Computed values

crystal; space group; system; functional; density of states within about 0.4 eV of the Fermi level [states/eV per atom]
HfTiInAl; P4mm; Zr substituting for Hf, 1 in 8; SG4; 0.761
trigonal Ag1 F6 Te1; P-31c; Bi(Te) defect, 1 in 4; DFT-PBEsol; 0.186
orthorhombic Bi4 La5 Sb1; Immm; -; WC; 0.216
orthorhombic In1 N1 Zr3; Cmcm; -; DFT-PBEsol; 0.599
monoclinic As2 Bi1 La4 Se1; P2/m; W(Bi) defect, 1 in 4; hybrid DFT (HSE06); 0.188
tetragonal Ag2 Al1 Zn5; I4/mmm; -; r2SCAN+SOC; 0.277
trigonal Hf1 Se3 Te1 Ti1; P3m1; I(Te) defect, 1 in 4; rVV10; 0.484
TiMoSiC3; P3m1; Ge substituting for C (site 1 of 6), 1 in 18; DFT-PBEsol; 0.275